Calculated properties

## Hf(NEtMe)4 adsorbed on hydroxylated α-Al2O3(0001), with 15.3 bridging OH per nm², adsorbed as the whole molecule, 0.73 per square nanometre
r2SCAN+rVV10 results
net Bader charge on the adsorbate: 0.04 e
vacuum level shift on adsorption: -0.19 eV

## the aqueous equilibrium [In(H2O)6]³⁺ + C7H6N2 ⇌ [In(C7H6N2)(H2O)5]³⁺ + H2O, ligand, in any protonation state: benzimidazole
PBE0-D3(BJ)/SMD//B3LYP-D4 with 12 explicit outer waters results
remark: the same calculation in ωB97M-V/SMD missed its lab check; the method's mean absolute error on like measurements is 2.2 log units
log10 of the binding constant at 25 °C: 3.5

## Ru in P63/mmc, I1 stacking fault on (0001), under 3% compressive strain along the plane's normal, counting the work against that constant stress
RPBE on r2SCAN geometries results
remark: not checked against measurements
fault energy: 402 mJ/m²

## NiSi (MnP-type), (011) twin boundary, Si on Ni site, a single antisite in a boundary cell of area 0.66 nm²
r2SCAN results
remark: not checked against measurements
Rice-Wang change in the work of separation per antisite atom (negative if embrittling) (antisite atom at its most stable site on either fracture surface): -1.32 eV
change in the work of separation per area (antisite atom at its most stable site on either fracture surface): -0.32 J/m²
free-surface segregation energy from a substitutional site in bulk NiSi (negative if bound) (antisite atom at its most stable site on either fracture surface): -1.69 eV

## amorphous LaAlO₃ network, reaction La-O + H2O → La-OH + H-O of one molecule with one La-O bond, a single bond of length 2.5 Å selected for low TS energy, target La bound to 6 O, departing O bound to 1 Al plus 3 La at 91°, 111° and 141° from the bond
r2SCAN+rVV10 results
remark: a learned potential made the glass
computed gap of the cell at Γ (before the molecule comes): 4.14 eV
computed gap of the cell at Γ (with the molecule beside it, before it reacts): 4.33 eV

## gallium(III) nitride in P6₃mc, no. 186, Y_Ga at the (0001) I2 stacking fault, in the q = 0 charge state
r2SCAN results
remark: not checked against measurements
segregation energy (on the site nearest the fault plane, negative if bound): 0.161 eV
segregation energy (on the lowest site near the fault, negative if bound): 0.012 eV
change in the fault energy per 1% of sites (estimated for a dilute random solution): 7.0 mJ/m²

## clean RuAl(110) slab, C atom (bonded to O, and to Ru of the surface) of intact adsorbed CO, adsorbed at an areal density of 1.00/nm²
RPBE ΔSCF on r2SCAN+rVV10 geometries results
remark: its lab check passed, but had no case like this
core-level C 1s binding energy (from the Fermi level, calibrated to one measured line): 285.49 eV

## amorphous Si₃N₄ with 4.3×10¹⁴ cm⁻² NH₂ and 4.3×10¹⁴ cm⁻² NH, reaction [C2H3O2]* + Hf(NMe2)4 → NMe2* + [C2H3O2]Hf(NMe2)3 (Hf(NMe2)4 = tetrakis(dimethylamido)hafnium) at a full inhibitor layer of acetic acid (bound by AcOH + NH2* → C2H3O2* + NH3; 4.3 per nm²), less one molecule per cell,, in-plane cell area 1.16 nm²
optB88-vdW//r2SCAN+rVV10 results
remark: not checked against measurements; its edge-sharing tetrahedra may be unusually reactive; one patch of a glass that a learned potential made; the separated products may be too high; the slab has a lower form
reaction energy (from the separated reactants to the separated products): -0.88 eV

## Cu_5 supported on α-cristobalite SiO₂(101) with Si-CH₃ groups at a coverage of 4.9 nm⁻², most stable structure located, not reacted with the substrate
rev-vdW-DF2 results
remark: the same calculation in r2SCAN+rVV10 missed its lab check
binding energy per atom against isolated adatoms (positive if bound): 1.58 eV
energy to detach one atom as an isolated adatom: 1.84 eV
energy per atom relative to the bulk metal: 1.76 eV
binding energy per atom against free atoms (positive if bound): 1.84 eV
energy to split into adsorbed clusters of 3 and 2 atoms: 1.68 eV

## amorphous InGaZnO_x (In/Ga/Zn molar ratio 2/1/1), In atom (bonded to 4 O; to 5 O without the defect; 2.61 Å from the defect) at interstitial H (charge +1; as a hydroxyl; nearest metals Zn at 2.5 Å, In at 2.5 Å, In at 2.6 Å, Ga at 2.7 Å and In at 3.1 Å)
HSE06 on r2SCAN geometries results
remark: such values missed their lab check, which had only other elements; a learned potential made the glass
quadrupole coupling C_Q of ¹¹⁵In: 241 MHz

## amorphous gallium-zinc oxide (1:5 Ga:Zn), Zn atom (neighbours O at 1.94, 1.94 and 1.96 Å; nearest metal Zn at 2.94 Å; 2.03 Å from the defect) at an O vacancy (charge +1; the missing O was bonded to 4 Zn; nearest metals Zn at 1.5 Å, Zn at 2.0 Å, Zn at 2.0 Å, Zn at 2.9 Å and Zn at 3.5 Å)
HSE06 on r2SCAN geometries results
remark: not checked against measurements; a learned potential made the glass; the isotropic part lacks core polarization; this form is never the stable one in HSE06
isotropic ⁶⁷Zn hyperfine coupling: 97.0 MHz
principal ⁶⁷Zn hyperfine value (smallest in size): 90.0 MHz
principal ⁶⁷Zn hyperfine value (middle in size): 91.0 MHz
principal ⁶⁷Zn hyperfine value (largest in size): 109 MHz

## ligand dissociation Zn(C₂H₅)(acac)* → acac* + Zn(C₂H₅)* on the (111) facet of Ir, acac: acetylacetonate
r2SCAN+rVV10//rev-vdW-DF2 results
remark: the same calculation in rev-vdW-DF2 missed its lab check
activation barrier from the adsorbed reactant: 0.79 eV
energy of the transition state relative to the gas-phase reactant: -2.51 eV

## PHCl₂ → PCl₂ + H (gas phase)
CCSD(T)//ωB97X-D3(BJ) results
remark: not checked against measurements
bond dissociation energy at 0 K: 3.06 eV

## MoClBr₂⁻(g) → MoClBr(g) + Br⁻(g)
ωB97M-V//ωB97X-D3(BJ) results
remark: not checked against measurements
dissociation energy at 0 K: 2.67 eV

## OH- and H-passivated Si(100)-2×1 (one of each per dimer, OH lining one side of the row and H the other), surface O atom (bonded to Si, and to Hf of the adsorbate; level with the adsorbate-free surface's top heavy atom; one of 2 alike) beside the adsorbed product of the step O-H* + O-Hf(NEtMe)3* → (O)2Hf(NEtMe)2* + HNEtMe (earlier: Hf(NEtMe)4 binds at O-H and loses NEtMe as HNEtMe), adsorbed at an areal density of 0.85/nm²
r2SCAN on r2SCAN+rVV10 geometries results
remark: the product may have lower forms
Bader charge of O (ground state): -1.47 e
Bader charge of O (with the core hole, counting its charge): -0.87 e
range of the initial-state O 1s shifts over the like atoms (highest less lowest): 0.06 eV

## Ir adatom on a free-standing 1H-MoTe₂ monolayer containing a single top-layer Te vacancy
rev-vdW-DF2 on r2SCAN+rVV10 geometries results
remark: not checked against measurements
barrier to pass through the sheet from where it lands (from above): 3.15 eV
barrier to pass through the sheet from where it lands (from below): 0.05 eV

## slab model of the monoclinic Hf₀.₅Zr₀.₅O₂ (011) surface (P21/c, free-standing, 8 cation layers), strained -3% along both in-plane axes, Hf and Zr on alternating atomic planes, nothing adsorbed
HSE06 on r2SCAN+rVV10 geometries results
remark: not checked against measurements
surface energy (mean of both faces, relative to the equally strained crystal): 1.51 J/m²
energy relative to the bulk monoclinic (P21/c) phase without strain: 494.6 meV per cation
energy of the equally strained crystal that it was cut from relative to the bulk monoclinic (P21/c) phase without strain: 76.6 meV per cation
magnitude of the difference between its faces' vacuum levels: 0.10 eV

## sinoite (disilicon dinitride oxide), vacancy–O defect pair (v_{N}–O_{N}), charge +1, spin 1/2, about C1 symmetry, nucleus: Si with 1 O at 1.62 Å and 2 N at 1.71 to 1.73 Å, 3.31 Å from the atom with the most spin
PBEsol on HSE06 geometries results
remark: this charge is never the stable one; the isotropic part lacks core polarization
isotropic ²⁹Si hyperfine coupling a: -234 MHz
axial ²⁹Si hyperfine coupling b (A∥ = a + 2b): -16.9 MHz

## cyclo[CH2CH2CH2CH2CH2CH2] adsorbed on Rh(111)
r2SCAN+rVV10//rev-vdW-DF2 results
remark: the same calculation in rev-vdW-DF2 missed its lab check on binding energies; the slab's lower magnetic state isn't used
harmonic free energy of adsorption at 10 Pa (200 °C): 0.13 eV
harmonic free energy of adsorption at 10 Pa (300 °C): 0.36 eV
harmonic free energy of adsorption at 10 Pa (400 °C): 0.59 eV

## electron-induced loss of a singly charged chlorine cation from gas-phase Te(CF₃)Cl leaving neutral Te(CF₃) and 2 free electrons
PBE0-D3(BJ)//ωB97X-D3(BJ) results
remark: not checked against measurements
thermochemical threshold energy at 0 K: 15.56 eV

## Si₄O₅N₂/Si(001) interface with a nearby nitrogen vacancy, a-Si₄O₅N₂ side, 3.4 Å from interface 1, site with 3 Si nearest neighbors
HSE06 results
remark: one site in one model
net spin moment (charge state -1): 0.00 μB
shortest distance across the vacancy, Si-Si (charge state -1): 2.27 Å

## TiO₂ in its anatase form, C2/m phase, (101) film, biaxial strain of +0.5%
r2SCAN+rVV10 results
remark: not checked against measurements
strain energy relative to the stress-free cell: 1.6 meV per formula unit
mean in-plane stress (positive if tensile): 1.5 GPa

## gas-phase silylation Ir(acac)(CO)2 + SiH2Cl2 → Ir(SiHCl2)(CO)2 + Hacac, Hacac: acetylacetone (enol), acac: acetylacetonate
transition-state theory with Eckart tunneling on PW6B95-D3(BJ)//ωB97X-D3(BJ) results
remark: not checked against measurements
log10 of the rate constant in cm³ molecule⁻¹ s⁻¹ (100 °C, high-pressure limit): -27.9
log10 of the rate constant in cm³ molecule⁻¹ s⁻¹ (200 °C, high-pressure limit): -25.0
log10 of the rate constant in cm³ molecule⁻¹ s⁻¹ (300 °C, high-pressure limit): -23.1
log10 of the rate constant in cm³ molecule⁻¹ s⁻¹ (400 °C, high-pressure limit): -21.8

## the aqueous cleavage of the Si-Si bond of Si(AsH2)(SiH3)(OH)-SiH3 (a cluster model of silicon with arsenic) by water, 3 further explicit waters, in pure water, direct path with no adduct
ωB97M-V/SMD//B3LYP-D4 results
remark: this method missed its lab check
Gibbs energy barrier at 25 °C (largest rise from the reactants or any minimum reached first): 109.0 kJ/mol
log10 of the Eyring rate per bond in s⁻¹ (25 °C, in pure water): -6.3